Compound & Space group & Case & experiment & Functional & Remark & Result \\
\hline
RuCuAl2 & Fm-3m & - & - & WC & - & formation energy -0.43 eV atom⁻¹ \\
Ca$_{2}$ScO$_{3}$Cl & No. 129 & - & - & DFT-PBEsol & - & V/N 15.1 Å³ per atom \\
BiSbV$_{2}$O$_{8}$ & No. 3 & +4.5% biaxial strain in the (100) plane, other dimensions held & - & DFT-PBEsol & - & strain energy E$_{s}$ 10.68 meV per atom; average in-plane stress (tensile positive) 2.165 GPa \\
Mn$_{6}$AlGaN$_{2}$ & No. 225 & - & - & hybrid DFT (HSE06) & - & calculated band-gap energy 0.00 eV \\
TaMoSe$_{3}$Te & No. 156 & - & - & HSE06+D3(BJ) & - & calculated band-gap energy 0.00 eV \\
ordered Sn$_{0.5}$Si$_{0.125}$Ge$_{0.375}$ & No. 25 & +4.5% shear strain between [001] and [100] & - & DFT (LDA) & - & electronic density of states near the Fermi level (within about 0.2 eV) 0.127 states/eV per atom; strain energy E$_{s}$ 6.007 meV per atom; shear stress component 1.574 GPa \\
I8BrCl3 & P1 & -2.25% biaxial strain in the (100) plane, other dimensions held & - & HSE06+D3(BJ) & without LO-TO splitting & highest phonon wavenumber at q = 0 (without LO–TO splitting) 343 cm^-1 \\
Sc3In3GaN7 & R3m & +1% biaxial strain in the (0001) plane, other dimensions held & - & hybrid DFT (HSE06) & - & calculated min. direct gap 2.053 eV \\
CuPtF6 & R-3 & - & - & r2SCAN+SOC & - & electronic density of states near the Fermi level (within about 0.2 eV) 0.650 states/eV per atom; largest atomic spin magnetic moment 0.768 μ_B; largest magnitude of the atomic orbital moment μ$_{L}$ 0.069 μ_B \\
Ba$_{5}$Sb$_{2}$OSe & No. 123 & - & - & MACE-MPA-0 (machine-learned potential) & - & compression modulus 32 GPa \\
Y2ZnIn & P4/mmm & +1.2% uniaxial strain along [001] & - & hybrid DFT (HSE06) & - & lowest zone-centre optic mode frequency (negative when imaginary) 102.0 cm^-1 \\
CaCoMnGe2 & I-4m2 & +0.5% biaxial strain in the (001) plane & - & PET-OMat-S (machine-learned potential) & - & lowest zone-centre optic mode frequency (negative when imaginary) 106.1 cm^-1 \\
SrTiP2O8 & C2/m & - & - & DFT (r2SCAN) & - & average of the 6 shortest interatomic distances from the Ti site 1.943 Å \\
ZnO (zinc oxide) & No. 136 & +2.4% uniaxial strain along [001], other dimensions held & unstrained ZnO (P63mc): band gap 3.37 eV (300 K) & hybrid DFT (HSE06) & - & calculated min. direct gap 2.338 eV \\
rock-salt thallium iodide & - & on the lattice of TlAt & unstrained TlI (Cmcm): band gap 2.79 eV & SOGGA & - & calculated band-gap energy 1.83 eV \\
BeZn4S2Se3 & R3m & - & - & DFT-PBEsol & - & lowest zone-centre optic mode frequency (negative when imaginary) 40.66 cm^-1 \\
CaAlPO & P63mc & - & - & SOGGA11 & without LO-TO splitting & highest phonon wavenumber at q = 0 (without LO–TO splitting) 785 cm^-1 \\
Ta$_{4}$SbC$_{2}$As & No. 187 & - & - & hybrid DFT (HSE06) & - & formation energy -0.58 eV atom⁻¹ \\
Ga2Al2B2Sb3P3 & C2 & - & - & DFT (r2SCAN) & doubtful & effective mass of electrons 0.30 m₀ \\
SrCaSn2N4 & P4mm & - & - & DFT-PBEsol & - & V/N 16.0 Å³ per atom \\
HfThCl8 & I-4m2 & - & - & hybrid DFT (HSE06) & - & calculated band-gap energy 4.61 eV \\
SeOF$_{2}$ (seleninyl fluoride) & No. 11 & at 4 GPa & - & HSE06+D3 & - & calculated min. direct gap 5.534 eV \\
ZrTaNb4N6 & P-6m2 & - & - & r2SCAN+SOC & - & electronic density of states near the Fermi level (within about 0.4 eV) 0.243 states/eV per atom \\
Rb3TeH & Pm-3m & - & - & PET-MAD-S 1.6 (machine-learned potential) & - & V/N 34.4 Å³ per atom \\
CsRbOsO2F4 & Cm & - & - & SevenNet-l3i5 (machine-learned potential) & - & polycrystalline shear modulus in the Voigt-Reuss-Hill approximation 6.94 GPa; Young's modulus (Voigt–Reuss–Hill average) 18.33 GPa; maximum zone-centre vibrational frequency of the computational cell 902.2 cm^-1; mixing energy relative to Rb$_{2}$OsO$_{2}$F$_{4}$ and Cs$_{2}$OsO$_{2}$F$_{4}$ in the C2/m structure 4.565 meV per atom; Voigt-Reuss-Hill Poisson ratio ν$_{VRH}$ 0.321; v$_{L}$ (polycrystal) 2.286 km s⁻¹ \\
LaZn$_{3}$Si & No. 99 & - & - & DFT-PBEsol & - & formation energy -0.42 eV atom⁻¹ \\
LiAg$_{2}$Si & No. 225 & - & - & DFT (r2SCAN) & - & ρ$_{calc}$ 6.874 g/cm³; average nearest-neighbor distance 2.700 Å; lattice constant a 6.234 Å; average of the 8 shortest interatomic distances from the Ag site 2.700 Å \\
chalcopyrite zinc germanium phosphide & - & +2.25% shear strain between [100] and [001] & - & DFT (r2SCAN) & - & strain energy E$_{s}$ 2.238 meV per atom; shear stress component 1.602 GPa \\
Mo$_{3}$S$_{4}$Se$_{2}$ & No. 8 & on the lattice of Hf3S4Se2 & - & r2SCAN+rVV10 & - & magnetic moment per atom 0.24 Bohr magnetons per atom \\
LiSe & No. 2 & - & - & WC & - & calculated band-gap energy 0.72 eV \\
MgZn$_{5}$S$_{3}$Te$_{3}$ & No. 156 & - & - & DFT-PBEsol & without LO-TO splitting & highest phonon wavenumber at q = 0 (without LO–TO splitting) 379 cm^-1 \\
SnGe3 & R3m & - & - & PET-MAD-S 1.6 (machine-learned potential) & - & formation energy 0.04 eV atom⁻¹ \\